Calculated properties

crystal, symmetry, case, method, remark, direct multiphonon capture cross-section at 300 K (electron capture at charge +1) [cm²]
ordered Hf0.5Zr0.5O2, "Pc, no. 7", "H at an interstitial site complexed with W incorporated on the Hf sublattice (H(i)–W(Hf)), net spin 2 μB at charge +1 and 1 μB at charge 0, in a metastable form at charge +1", DD-r2SCAN + one-dimensional multiphonon theory with HSE06 coupling, "a lower electronic state was found; one vibration describes it poorly; from an extrapolated curve; near or past the s-wave limit, so it only shows fast capture; such values missed their lab check badly, and real capture can be far faster", 5.4e-13